Relaxed structures from a DFT study of the reaction O-SiH2(NEt2)* + H2O2 → O-SiH2(OOH)* + HNEt2 (co-reactant's ligand exchange; following O-H* + SiH2(NEt2)2 → O-SiH2(NEt2)* + HNEt2; the grafted Si is bonded to one O of the surface) on α-cristobalite SiO2(101) with 4.9 single silanols per nm²

They can include metastable forms, forms that only their symmetry keeps from distorting, and reference structures, such as a clean host or a free molecule. Many lattices were held, and may come from another functional. Learned potentials proposed many of the starting structures, and made any amorphous part.

A slab (4 C, 29 H, 1 N, 66 O and 33 Si atoms), relaxed in r2SCAN+rVV10 with the first 40 atoms held:
133
Lattice="12.8567 0 0 -2.0524 12.6918 0 0 0 27.5" pbc="T T F"
H 7.08 2.814 6
H 3.353 5.987 6
H -0.375 9.16 6
H 8.755 12.333 6
H 1.73 0.184 6.474
H 10.859 3.357 6.474
H 7.132 6.53 6.474
H 3.405 9.703 6.474
O 5.86 1.102 7.332
O 2.133 4.275 7.332
O 11.262 7.448 7.332
O 7.535 10.621 7.332
Si 6.589 2.542 7.355
Si 2.862 5.715 7.355
Si -0.866 8.888 7.355
Si 8.264 12.061 7.355
Si 2.254 0.294 7.843
O 9.266 0.518 7.774
Si 11.383 3.467 7.843
O 5.539 3.691 7.774
Si 7.656 6.64 7.843
O 1.812 6.864 7.774
Si 3.929 9.813 7.843
O 10.942 10.037 7.774
O 0 2.816 7.898
O 9.129 5.989 7.898
O 5.402 9.162 7.898
O 1.675 12.335 7.898
Si 5.232 0.017 8.345
O 2.383 1.84 8.29
Si 1.505 3.19 8.345
O 11.512 5.013 8.29
Si 10.634 6.363 8.345
O 7.785 8.186 8.29
Si 6.907 9.536 8.345
O 4.058 11.358 8.29
O 7.806 2.577 8.414
O 4.078 5.75 8.414
O 0.351 8.923 8.414
O 9.48 12.096 8.414
Si 5.378 4.89 8.848
Si 9.109 1.719 8.858
O 10.409 2.677 8.867
O 6.678 5.849 8.865
Si 1.653 8.065 8.85
O 2.951 9.026 8.866
Si 10.78 11.239 8.855
O -0.772 12.193 8.867
O 5.188 0.63 9.849
O 1.502 3.879 9.792
O 10.668 7.015 9.819
O 6.924 10.2 9.816
O 5.198 4.267 10.328
O 1.486 7.473 10.345
O 8.942 1.156 10.367
O 10.589 10.674 10.359
Si 0.846 3.637 11.235
O 9.2 5.369 11.232
O 5.423 8.589 11.223
Si 4.57 0.473 11.335
O 0.137 2.179 11.25
Si 9.987 6.785 11.257
Si 6.243 9.985 11.259
O 1.703 11.765 11.429
O -0.227 4.802 11.563
O 8.972 8 11.573
O 5.251 11.213 11.594
O 3.593 1.709 11.703
Si 5.692 4.55 11.845
Si 9.427 1.384 11.9
Si 1.953 7.685 11.881
Si 11.064 10.878 11.895
O 7.151 3.926 12.129
O 5.845 6.136 12.082
O -0.334 10.236 12.148
O 10.907 0.795 12.162
O 3.43 7.096 12.168
O 9.536 2.955 12.264
O 2.041 3.779 12.301
Si 4.991 7.48 12.328
O 2.05 9.255 12.252
O -1.651 12.441 12.282
O 5.778 0.496 12.416
Si 12.462 1.153 12.398
Si 8.692 4.325 12.371
O 11.14 6.811 12.397
O 7.409 9.976 12.381
Si 1.206 10.616 12.46
Si -0.404 5.92 12.725
Si 8.729 9.11 12.73
Si 3.321 2.911 12.774
O 4.631 3.861 12.849
O 0.889 6.892 12.81
O 9.997 10.109 12.843
Si 5.042 12.313 12.766
O 8.379 0.603 12.859
O -0.142 1.847 13.85
O 8.91 5.023 13.831
O 5.291 8.049 13.815
O 1.418 11.138 13.986
O -0.735 5.196 14.148
H 6.22 8.16 14.071
O 8.372 8.36 14.134
H 0.783 1.888 14.153
O 2.83 2.383 14.212
H 9.814 4.976 14.175
O 4.764 11.562 14.159
H -0.37 4.313 14.291
H 8.711 7.464 14.256
H 3.219 8.582 14.59
H 2.059 10.699 14.68
H 3.39 1.803 14.781
H 2.123 12.632 14.806
H 0.76 8.764 15.221
H 0.434 12.119 15.293
H 1.459 7.165 15.463
O 4.015 0.528 15.577
C 2.901 8.737 15.62
Si 4.627 10.905 15.642
C 1.492 8.2 15.807
H 5.677 9.88 15.811
N 3.025 10.199 15.892
O 2.678 0.089 15.989
H 3.604 8.166 16.239
H 4.763 11.987 16.637
H 1.175 8.213 16.852
H 1.383 10.369 17.202
C 2.455 10.583 17.216
H 2.545 11.665 17.309
H 3 8.811 18.37
C 3.119 9.896 18.399
H 4.191 10.117 18.439
H 2.674 10.254 19.331

A slab (4 C, 29 H, 1 N, 66 O and 33 Si atoms), relaxed in r2SCAN+rVV10 with the first 40 atoms held:
133
Lattice="12.8567 0 0 -2.0524 12.6918 0 0 0 27.5" pbc="T T F"
H 7.08 2.814 6
H 3.353 5.987 6
H -0.375 9.16 6
H 8.755 12.333 6
H 1.73 0.184 6.474
H 10.859 3.357 6.474
H 7.132 6.53 6.474
H 3.405 9.703 6.474
O 5.86 1.102 7.332
O 2.133 4.275 7.332
O 11.262 7.448 7.332
O 7.535 10.621 7.332
Si 6.589 2.542 7.355
Si 2.862 5.715 7.355
Si -0.866 8.888 7.355
Si 8.264 12.061 7.355
Si 2.254 0.294 7.843
O 9.266 0.518 7.774
Si 11.383 3.467 7.843
O 5.539 3.691 7.774
Si 7.656 6.64 7.843
O 1.812 6.864 7.774
Si 3.929 9.813 7.843
O 10.942 10.037 7.774
O 0 2.816 7.898
O 9.129 5.989 7.898
O 5.402 9.162 7.898
O 1.675 12.335 7.898
Si 5.232 0.017 8.345
O 2.383 1.84 8.29
Si 1.505 3.19 8.345
O 11.512 5.013 8.29
Si 10.634 6.363 8.345
O 7.785 8.186 8.29
Si 6.907 9.536 8.345
O 4.058 11.358 8.29
O 7.806 2.577 8.414
O 4.078 5.75 8.414
O 0.351 8.923 8.414
O 9.48 12.096 8.414
Si 5.377 4.89 8.848
Si 9.109 1.72 8.856
O 10.408 2.678 8.866
O 6.678 5.849 8.865
Si 1.653 8.065 8.853
O 2.953 9.024 8.864
Si 10.779 11.238 8.855
O -0.774 12.193 8.866
O 5.196 0.634 9.846
O 1.507 3.874 9.795
O 10.668 7.014 9.819
O 6.926 10.195 9.817
O 5.197 4.267 10.327
O 1.492 7.47 10.347
O 8.944 1.155 10.365
O 10.57 10.67 10.353
O 0.129 2.177 11.244
Si 0.849 3.629 11.237
O 9.19 5.371 11.226
O 5.423 8.583 11.229
Si 4.556 0.451 11.324
Si 9.985 6.783 11.255
Si 6.245 9.978 11.258
O 1.707 11.741 11.392
O -0.219 4.801 11.563
O 8.969 7.997 11.571
O 5.253 11.207 11.591
O 3.587 1.694 11.692
Si 5.681 4.543 11.847
Si 9.431 1.388 11.896
Si 1.944 7.707 11.885
Si 11.073 10.867 11.884
O 7.146 3.926 12.133
O 5.829 6.129 12.094
O -0.333 10.216 12.103
O 10.905 0.796 12.168
O 3.42 7.109 12.192
O 9.533 2.959 12.259
O 2.037 3.757 12.314
Si 4.984 7.478 12.335
O 2.043 9.266 12.257
O -1.654 12.433 12.267
O 5.768 0.484 12.411
Si 12.466 1.144 12.393
Si 8.686 4.327 12.366
O 11.133 6.8 12.398
O 7.408 9.973 12.384
Si 1.194 10.641 12.494
Si -0.401 5.92 12.722
Si 8.733 9.111 12.726
Si 5.041 12.323 12.74
Si 3.319 2.882 12.777
O 4.624 3.844 12.845
O 0.883 6.9 12.814
O 9.998 10.107 12.841
O 8.375 0.609 12.853
O -0.132 1.836 13.845
O 8.912 5.025 13.827
O 5.311 8.052 13.823
H 6.252 8.139 14.047
O 1.387 11.153 13.983
H 0.795 1.866 14.145
O -0.727 5.192 14.148
O 8.37 8.357 14.131
O 2.849 2.341 14.216
H 9.822 4.984 14.158
H 8.717 7.463 14.248
O 4.799 11.561 14.153
H -0.369 4.304 14.277
H 3.257 8.661 14.557
H 1.938 12.441 14.638
H 3.389 1.684 14.729
H 2.337 10.64 15.147
H 0.823 8.71 15.269
H 0.392 12.019 15.316
O 4.003 0.381 15.439
H 1.592 7.132 15.426
C 2.959 8.755 15.599
Si 4.656 11.006 15.647
C 1.588 8.152 15.816
H 5.633 9.942 15.933
N 3.003 10.235 15.895
O 0.646 12.686 15.995
H 3.727 8.256 16.193
H 4.702 12.102 16.628
H 1.308 8.105 16.87
H 1.411 10.286 17.273
C 2.461 10.58 17.258
H 2.482 11.667 17.332
H 3.177 8.836 18.353
C 3.239 9.926 18.38
H 4.297 10.208 18.367
H 2.829 10.258 19.336

A slab (4 C, 29 H, 1 N, 66 O and 33 Si atoms), relaxed in r2SCAN+rVV10 with the first 40 atoms held:
133
Lattice="12.8567 0 0 -2.0524 12.6918 0 0 0 27.5" pbc="T T F"
H 7.08 2.814 6
H 3.353 5.987 6
H -0.375 9.16 6
H 8.755 12.333 6
H 1.73 0.184 6.474
H 10.859 3.357 6.474
H 7.132 6.53 6.474
H 3.405 9.703 6.474
O 5.86 1.102 7.332
O 2.133 4.275 7.332
O 11.262 7.448 7.332
O 7.535 10.621 7.332
Si 6.589 2.542 7.355
Si 2.862 5.715 7.355
Si -0.866 8.888 7.355
Si 8.264 12.061 7.355
Si 2.254 0.294 7.843
O 9.266 0.518 7.774
Si 11.383 3.467 7.843
O 5.539 3.691 7.774
Si 7.656 6.64 7.843
O 1.812 6.864 7.774
Si 3.929 9.813 7.843
O 10.942 10.037 7.774
O 0 2.816 7.898
O 9.129 5.989 7.898
O 5.402 9.162 7.898
O 1.675 12.335 7.898
Si 5.232 0.017 8.345
O 2.383 1.84 8.29
Si 1.505 3.19 8.345
O 11.512 5.013 8.29
Si 10.634 6.363 8.345
O 7.785 8.186 8.29
Si 6.907 9.536 8.345
O 4.058 11.358 8.29
O 7.806 2.577 8.414
O 4.078 5.75 8.414
O 0.351 8.923 8.414
O 9.48 12.096 8.414
Si 5.377 4.89 8.848
Si 9.109 1.72 8.856
O 10.409 2.678 8.867
O 6.678 5.849 8.866
Si 1.653 8.065 8.852
O 2.953 9.024 8.864
Si 10.779 11.238 8.856
O -0.774 12.193 8.866
O 5.197 0.634 9.846
O 1.51 3.871 9.797
O 10.67 7.012 9.821
O 6.925 10.196 9.818
O 5.194 4.268 10.328
O 1.493 7.468 10.346
O 8.945 1.157 10.367
O 10.567 10.673 10.355
O 0.129 2.173 11.245
Si 0.85 3.625 11.238
O 9.19 5.367 11.226
O 5.428 8.579 11.23
Si 4.557 0.448 11.323
Si 9.987 6.778 11.256
Si 6.247 9.975 11.26
O 1.708 11.739 11.389
O -0.219 4.796 11.563
O 8.973 7.993 11.574
O 5.253 11.201 11.6
O 3.586 1.691 11.691
Si 5.679 4.54 11.848
Si 9.431 1.388 11.899
Si 1.945 7.706 11.883
Si 11.073 10.866 11.885
O 7.143 3.922 12.131
O 5.828 6.125 12.101
O -0.333 10.214 12.1
O 10.904 0.796 12.174
O 3.42 7.109 12.194
O 9.532 2.958 12.267
O 2.034 3.749 12.321
Si 4.984 7.476 12.336
O 2.042 9.265 12.255
O -1.654 12.431 12.273
O 5.767 0.482 12.411
Si 12.466 1.142 12.395
Si 8.683 4.326 12.366
O 11.133 6.791 12.402
O 7.413 9.971 12.383
Si 1.194 10.64 12.492
Si -0.399 5.914 12.723
Si 8.736 9.108 12.727
Si 5.04 12.322 12.743
Si 3.319 2.875 12.779
O 4.622 3.841 12.847
O 0.883 6.898 12.81
O 10.003 10.103 12.845
O 8.375 0.607 12.854
O -0.13 1.836 13.847
O 8.902 5.028 13.827
O 5.311 8.052 13.823
H 6.251 8.146 14.046
O 1.385 11.155 13.98
H 0.798 1.863 14.147
O -0.713 5.185 14.149
O 8.375 8.353 14.133
O 2.854 2.331 14.219
H 9.811 4.986 14.16
H 8.707 7.452 14.237
O 4.795 11.57 14.16
H -0.365 4.291 14.267
H 3.224 8.667 14.523
H 1.931 12.428 14.641
H 3.398 1.675 14.729
H 2.331 10.638 15.145
H 0.802 8.715 15.271
H 0.379 12.032 15.339
O 4.01 0.37 15.443
H 1.566 7.132 15.394
C 2.943 8.745 15.571
Si 4.654 10.987 15.644
C 1.573 8.146 15.799
H 5.63 9.917 15.905
N 2.998 10.222 15.887
O 0.658 12.687 16.018
H 3.718 8.234 16.145
H 4.711 12.063 16.647
H 1.307 8.084 16.857
H 1.411 10.263 17.271
C 2.462 10.552 17.256
H 2.49 11.637 17.345
H 3.181 8.789 18.317
C 3.241 9.878 18.366
H 4.298 10.161 18.36
H 2.829 10.189 19.328

A slab (4 C, 29 H, 1 N, 66 O and 33 Si atoms), relaxed in r2SCAN+rVV10 with the first 40 atoms held:
133
Lattice="12.8567 0 0 -2.0524 12.6918 0 0 0 27.5" pbc="T T F"
H 7.08 2.814 6
H 3.353 5.987 6
H -0.375 9.16 6
H 8.755 12.333 6
H 1.73 0.184 6.474
H 10.859 3.357 6.474
H 7.132 6.53 6.474
H 3.405 9.703 6.474
O 5.86 1.102 7.332
O 2.133 4.275 7.332
O 11.262 7.448 7.332
O 7.535 10.621 7.332
Si 6.589 2.542 7.355
Si 2.862 5.715 7.355
Si -0.866 8.888 7.355
Si 8.264 12.061 7.355
Si 2.254 0.294 7.843
O 9.266 0.518 7.774
Si 11.383 3.467 7.843
O 5.539 3.691 7.774
Si 7.656 6.64 7.843
O 1.812 6.864 7.774
Si 3.929 9.813 7.843
O 10.942 10.037 7.774
O 0 2.816 7.898
O 9.129 5.989 7.898
O 5.402 9.162 7.898
O 1.675 12.335 7.898
Si 5.232 0.017 8.345
O 2.383 1.84 8.29
Si 1.505 3.19 8.345
O 11.512 5.013 8.29
Si 10.634 6.363 8.345
O 7.785 8.186 8.29
Si 6.907 9.536 8.345
O 4.058 11.358 8.29
O 7.806 2.577 8.414
O 4.078 5.75 8.414
O 0.351 8.923 8.414
O 9.48 12.096 8.414
Si 10.774 11.237 8.85
Si 9.111 1.722 8.851
O 10.41 2.679 8.866
Si 5.379 4.892 8.852
O 6.68 5.849 8.866
Si 1.65 8.064 8.855
O 2.953 9.022 8.867
O -0.772 12.186 8.87
O 5.235 0.629 9.844
O 1.534 3.835 9.821
O 10.675 7.019 9.817
O 6.916 10.174 9.83
O 5.201 4.294 10.343
O 10.506 10.661 10.334
O 8.955 1.157 10.359
O 1.464 7.485 10.354
O 9.202 5.354 11.201
Si 4.599 0.413 11.311
O 0.147 2.13 11.251
Si 0.886 3.572 11.269
Si 9.996 6.764 11.251
O 5.452 8.558 11.289
Si 6.266 9.956 11.288
O 1.761 11.691 11.349
O -0.165 4.754 11.607
O 8.974 7.965 11.587
O 5.286 11.192 11.636
O 3.602 1.634 11.663
Si 11.049 10.823 11.848
Si 9.457 1.397 11.882
Si 5.694 4.534 11.869
Si 1.937 7.682 11.893
O -0.348 10.148 11.944
O 7.165 3.919 12.126
O 3.411 7.072 12.134
O 10.917 0.77 12.156
O 9.574 2.965 12.246
O 5.816 6.109 12.193
O 2.036 9.244 12.294
O -1.641 12.379 12.254
O 5.777 0.439 12.425
Si 12.481 1.091 12.388
O 2.049 3.63 12.388
Si 8.707 4.322 12.354
O 11.15 6.761 12.386
Si 4.955 7.463 12.384
O 7.442 9.958 12.401
Si 1.144 10.591 12.374
Si -0.389 5.891 12.741
O 8.391 0.651 12.841
Si 3.373 2.787 12.787
O 4.653 3.776 12.845
O 0.888 6.878 12.833
Si 8.748 9.072 12.75
O 10.028 10.058 12.848
Si 5.085 12.328 12.77
O 8.932 5.029 13.81
O -0.117 1.75 13.856
O 5.155 8.049 13.884
O 1.082 11.169 13.88
H 9.843 4.991 14.141
H 0.803 1.747 14.164
O 3 2.16 14.231
O -0.75 5.182 14.166
H 8.691 7.407 14.242
H 6.068 8.189 14.172
O 8.407 8.326 14.158
O 4.892 11.648 14.215
H 1.777 11.763 14.242
H -0.35 4.321 14.341
H 3.625 1.597 14.718
H 3.309 9.624 15.074
O 4.312 0.078 15.564
H 6.348 10.236 15.726
Si 5.363 11.342 15.74
H 0.505 12.072 15.68
H 2.89 12.077 16.008
H 1.611 8.376 16.247
C 3.357 9.605 16.167
O 1.025 12.594 16.318
H 4.061 8.802 16.423
H 5.918 12.549 16.391
H 1.273 10.087 16.532
N 3.899 10.924 16.598
C 1.984 9.283 16.727
H 2.009 9.101 17.805
C 3.892 11.158 18.057
H 4.267 12.173 18.22
H 2.852 11.155 18.397
H 5.765 10.168 18.545
H 4.339 9.145 18.754
C 4.717 10.164 18.861
H 4.686 10.421 19.922

A slab (4 C, 29 H, 1 N, 66 O and 33 Si atoms), relaxed in r2SCAN+rVV10 with the first 40 atoms held:
133
Lattice="12.8567 0 0 -2.0524 12.6918 0 0 0 27.5" pbc="T T F"
H 7.08 2.814 6
H 3.353 5.987 6
H -0.375 9.16 6
H 8.755 12.333 6
H 1.73 0.184 6.474
H 10.859 3.357 6.474
H 7.132 6.53 6.474
H 3.405 9.703 6.474
O 5.86 1.102 7.332
O 2.133 4.275 7.332
O 11.262 7.448 7.332
O 7.535 10.621 7.332
Si 6.589 2.542 7.355
Si 2.862 5.715 7.355
Si -0.866 8.888 7.355
Si 8.264 12.061 7.355
Si 2.254 0.294 7.843
O 9.266 0.518 7.774
Si 11.383 3.467 7.843
O 5.539 3.691 7.774
Si 7.656 6.64 7.843
O 1.812 6.864 7.774
Si 3.929 9.813 7.843
O 10.942 10.037 7.774
O 0 2.816 7.898
O 9.129 5.989 7.898
O 5.402 9.162 7.898
O 1.675 12.335 7.898
Si 5.232 0.017 8.345
O 2.383 1.84 8.29
Si 1.505 3.19 8.345
O 11.512 5.013 8.29
Si 10.634 6.363 8.345
O 7.785 8.186 8.29
Si 6.907 9.536 8.345
O 4.058 11.358 8.29
O 7.806 2.577 8.414
O 4.078 5.75 8.414
O 0.351 8.923 8.414
O 9.48 12.096 8.414
Si 10.774 11.237 8.849
Si 9.11 1.721 8.853
O 10.409 2.68 8.866
Si 5.378 4.889 8.85
O 6.678 5.85 8.865
Si 1.653 8.065 8.856
O 2.954 9.023 8.865
O -0.774 12.186 8.869
O 5.235 0.641 9.836
O 1.532 3.842 9.817
O 10.674 7.017 9.818
O 6.908 10.182 9.827
O 5.197 4.272 10.331
O 10.503 10.658 10.331
O 8.96 1.155 10.362
O 1.487 7.489 10.36
O 0.124 2.155 11.247
O 9.186 5.365 11.202
Si 9.989 6.77 11.249
Si 4.579 0.438 11.297
Si 0.879 3.59 11.265
O 5.437 8.575 11.287
Si 6.257 9.97 11.284
O 1.744 11.715 11.329
O 3.591 1.668 11.634
O -0.167 4.783 11.59
O 8.971 7.978 11.58
O 5.274 11.202 11.64
Si 11.051 10.835 11.843
Si 9.45 1.404 11.888
Si 5.676 4.525 11.857
Si 1.938 7.713 11.902
O -0.347 10.166 11.944
O 7.15 3.919 12.127
O 5.806 6.108 12.136
O 10.909 0.787 12.184
O 9.56 2.975 12.243
O 3.409 7.111 12.2
O -1.652 12.394 12.233
O 2.03 9.275 12.292
O 5.766 0.469 12.405
Si 12.479 1.108 12.388
O 2.033 3.652 12.389
Si 8.689 4.329 12.351
O 11.138 6.768 12.391
Si 4.971 7.465 12.379
O 7.437 9.97 12.391
Si 1.14 10.634 12.388
Si -0.39 5.908 12.734
Si 8.745 9.088 12.737
O 8.376 0.66 12.846
Si 3.351 2.79 12.795
O 4.628 3.794 12.842
O 0.877 6.91 12.835
O 10.026 10.069 12.845
Si 5.06 12.351 12.755
O 8.917 5.035 13.809
O -0.086 1.762 13.853
O 5.271 8.017 13.88
O 1.128 11.208 13.878
H 0.851 1.785 14.119
H 9.828 4.994 14.136
H 6.208 8.139 14.099
O 8.387 8.336 14.144
O 3.001 2.127 14.215
O -0.73 5.19 14.16
H 8.698 7.425 14.234
O 4.872 11.641 14.201
H 1.778 11.945 14.244
H -0.332 4.326 14.319
H 3.642 1.433 14.606
H 3.096 9.765 14.603
O 4.445 0.216 15.126
H 1.638 7.953 15.361
C 3.14 9.438 15.641
H 3.986 8.758 15.727
Si 4.833 11.675 15.803
H 0.734 12.235 15.82
H 1.002 9.493 15.928
C 1.831 8.79 16.036
H 6.012 10.928 16.293
O 1.53 12.563 16.275
H 2.601 11.3 16.394
H 6.786 0.288 16.469
N 3.442 10.667 16.455
H 1.843 8.397 17.056
H 5.474 9.286 17.804
C 3.613 10.406 17.929
H 4.032 8.273 17.963
C 4.488 9.216 18.267
H 2.61 10.283 18.346
H 4.022 11.326 18.361
H 4.626 9.183 19.349

A slab (4 C, 29 H, 1 N, 66 O and 33 Si atoms), relaxed in r2SCAN+rVV10 with the first 40 atoms held:
133
Lattice="12.8567 0 0 -2.0524 12.6918 0 0 0 27.5" pbc="T T F"
H 7.08 2.814 6
H 3.353 5.987 6
H -0.375 9.16 6
H 8.755 12.333 6
H 1.73 0.184 6.474
H 10.859 3.357 6.474
H 7.132 6.53 6.474
H 3.405 9.703 6.474
O 5.86 1.102 7.332
O 2.133 4.275 7.332
O 11.262 7.448 7.332
O 7.535 10.621 7.332
Si 6.589 2.542 7.355
Si 2.862 5.715 7.355
Si -0.866 8.888 7.355
Si 8.264 12.061 7.355
Si 2.254 0.294 7.843
O 9.266 0.518 7.774
Si 11.383 3.467 7.843
O 5.539 3.691 7.774
Si 7.656 6.64 7.843
O 1.812 6.864 7.774
Si 3.929 9.813 7.843
O 10.942 10.037 7.774
O 0 2.816 7.898
O 9.129 5.989 7.898
O 5.402 9.162 7.898
O 1.675 12.335 7.898
Si 5.232 0.017 8.345
O 2.383 1.84 8.29
Si 1.505 3.19 8.345
O 11.512 5.013 8.29
Si 10.634 6.363 8.345
O 7.785 8.186 8.29
Si 6.907 9.536 8.345
O 4.058 11.358 8.29
O 7.806 2.577 8.414
O 4.078 5.75 8.414
O 0.351 8.923 8.414
O 9.48 12.096 8.414
Si 5.379 4.891 8.846
Si 10.773 11.237 8.85
Si 9.108 1.721 8.853
O 10.41 2.677 8.866
O 6.679 5.85 8.866
Si 1.652 8.065 8.855
O 2.953 9.023 8.867
O -0.773 12.185 8.871
O 5.245 0.636 9.834
O 1.546 3.818 9.833
O 10.691 7.014 9.817
O 6.887 10.187 9.829
O 5.2 4.274 10.326
O 10.502 10.663 10.335
O 8.938 1.158 10.358
O 1.481 7.482 10.356
O 0.136 2.111 11.239
O 9.223 5.336 11.189
Si 10.013 6.748 11.249
Si 4.61 0.411 11.297
Si 0.894 3.543 11.278
O 5.452 8.562 11.29
Si 6.262 9.966 11.303
O 1.778 11.684 11.33
O 3.598 1.63 11.623
O -0.145 4.733 11.621
O 8.988 7.945 11.581
O 5.281 11.176 11.724
Si 5.704 4.524 11.843
Si 11.05 10.816 11.849
Si 9.438 1.384 11.884
Si 1.951 7.684 11.895
O -0.34 10.156 11.93
O 10.899 0.745 12.129
O 7.173 3.907 12.102
O 5.827 6.1 12.146
O 3.422 7.079 12.167
O 9.583 2.953 12.252
Si 8.713 4.309 12.341
O 2.036 9.245 12.299
O -1.652 12.37 12.267
O 5.785 0.47 12.402
Si 12.455 1.075 12.372
O 2.037 3.568 12.426
O 11.165 6.739 12.387
Si 4.979 7.454 12.377
O 7.464 9.944 12.385
Si 1.149 10.601 12.367
Si -0.37 5.877 12.746
Si 8.759 9.052 12.742
Si 3.4 2.761 12.769
O 4.656 3.778 12.821
O 0.901 6.873 12.832
O 10.045 10.031 12.848
Si 5.063 12.342 12.834
O 8.38 0.657 12.857
O -0.166 1.756 13.84
O 8.918 5.031 13.795
O 5.229 8.001 13.884
O 1.099 11.193 13.865
H 9.821 4.987 14.144
H 6.147 8.19 14.129
O 8.41 8.291 14.141
H 0.742 1.712 14.17
O 3.14 2.091 14.226
O -0.705 5.176 14.181
H 8.666 7.361 14.202
H 1.898 11.677 14.219
H -0.366 4.281 14.311
O 4.859 11.725 14.298
H 3.883 1.618 14.632
H 2.972 9.638 14.7
O 2.829 12.525 15.188
H 1.746 7.593 15.318
C 3.041 9.251 15.719
H 1.013 12.595 15.745
H 3.964 8.677 15.765
H 0.905 9.007 15.947
Si 4.384 11.744 15.887
C 1.82 8.413 16.036
O 3.881 0.038 16.258
H 5.549 10.913 16.349
N 3.19 10.43 16.624
H 2.292 10.926 16.647
H 6.552 0.193 16.834
H 1.86 7.975 17.037
H 5.44 9.176 17.695
H 4.125 8.007 17.922
C 3.507 10.091 18.053
C 4.517 8.976 18.238
H 2.565 9.836 18.547
H 3.873 11.015 18.509
H 4.755 8.904 19.301

A slab (4 C, 29 H, 1 N, 66 O and 33 Si atoms), relaxed in r2SCAN+rVV10 with the first 40 atoms held:
133
Lattice="12.8567 0 0 -2.0524 12.6918 0 0 0 27.5" pbc="T T F"
H 7.08 2.814 6
H 3.353 5.987 6
H -0.375 9.16 6
H 8.755 12.333 6
H 1.73 0.184 6.474
H 10.859 3.357 6.474
H 7.132 6.53 6.474
H 3.405 9.703 6.474
O 5.86 1.102 7.332
O 2.133 4.275 7.332
O 11.262 7.448 7.332
O 7.535 10.621 7.332
Si 6.589 2.542 7.355
Si 2.862 5.715 7.355
Si -0.866 8.888 7.355
Si 8.264 12.061 7.355
Si 2.254 0.294 7.843
O 9.266 0.518 7.774
Si 11.383 3.467 7.843
O 5.539 3.691 7.774
Si 7.656 6.64 7.843
O 1.812 6.864 7.774
Si 3.929 9.813 7.843
O 10.942 10.037 7.774
O 0 2.816 7.898
O 9.129 5.989 7.898
O 5.402 9.162 7.898
O 1.675 12.335 7.898
Si 5.232 0.017 8.345
O 2.383 1.84 8.29
Si 1.505 3.19 8.345
O 11.512 5.013 8.29
Si 10.634 6.363 8.345
O 7.785 8.186 8.29
Si 6.907 9.536 8.345
O 4.058 11.358 8.29
O 7.806 2.577 8.414
O 4.078 5.75 8.414
O 0.351 8.923 8.414
O 9.48 12.096 8.414
Si 5.379 4.892 8.847
Si 10.773 11.237 8.85
Si 9.108 1.72 8.852
O 10.409 2.677 8.865
O 6.679 5.85 8.865
Si 1.652 8.065 8.856
O 2.953 9.022 8.866
O -0.773 12.185 8.87
O 5.248 0.639 9.833
O 1.548 3.818 9.833
O 10.687 7.017 9.816
O 6.895 10.183 9.829
O 5.2 4.282 10.33
O 10.5 10.662 10.333
O 8.936 1.156 10.356
O 1.477 7.484 10.356
O 0.134 2.116 11.24
O 9.224 5.338 11.188
Si 10.012 6.751 11.249
Si 4.611 0.408 11.295
Si 0.897 3.544 11.28
O 5.459 8.561 11.298
Si 6.268 9.965 11.301
O 1.78 11.68 11.314
O 3.601 1.626 11.627
O -0.137 4.739 11.622
O 8.986 7.945 11.59
O 5.288 11.183 11.697
Si 5.704 4.526 11.848
Si 11.05 10.818 11.846
Si 9.438 1.384 11.88
Si 1.949 7.687 11.894
O -0.34 10.158 11.923
O 10.899 0.743 12.121
O 7.176 3.91 12.1
O 9.584 2.953 12.243
O 5.825 6.101 12.163
O 3.422 7.08 12.159
Si 8.716 4.309 12.339
O 2.038 9.248 12.297
O -1.65 12.373 12.261
O 5.783 0.458 12.405
Si 12.454 1.076 12.37
O 2.041 3.563 12.427
O 11.168 6.743 12.383
Si 4.975 7.457 12.384
O 7.466 9.95 12.387
Si 1.149 10.604 12.356
Si -0.369 5.881 12.746
Si 8.76 9.057 12.748
Si 3.403 2.756 12.774
O 4.659 3.773 12.824
O 0.902 6.879 12.836
O 10.047 10.034 12.847
Si 5.068 12.335 12.821
O 8.379 0.66 12.853
O -0.172 1.752 13.839
O 8.924 5.026 13.794
O 5.205 8.01 13.893
O 1.1 11.208 13.851
H 9.826 4.982 14.146
H 6.117 8.214 14.148
H 0.731 1.695 14.182
O 3.141 2.087 14.231
O -0.711 5.181 14.181
H 8.671 7.38 14.223
O 8.412 8.308 14.153
H 1.915 11.656 14.214
H -0.364 4.292 14.321
O 4.881 11.687 14.273
H 3.877 1.607 14.642
H 2.865 9.642 14.74
O 2.872 12.453 15.202
H 1.547 7.661 15.413
H 3.847 8.599 15.733
C 2.964 9.233 15.747
H 1.059 12.502 15.773
Si 4.433 11.665 15.869
C 1.708 8.475 16.123
H 0.829 9.127 16.076
H 5.594 10.799 16.277
O 1.877 12.67 16.274
N 3.239 10.382 16.663
H 6.642 0.101 16.825
H 2.371 10.922 16.757
H 1.769 8.039 17.124
H 5.475 8.958 17.526
H 4.106 7.874 17.84
C 4.586 8.807 18.138
C 3.644 9.991 18.056
H 4.108 10.878 18.498
H 2.729 9.787 18.621
H 4.907 8.695 19.176
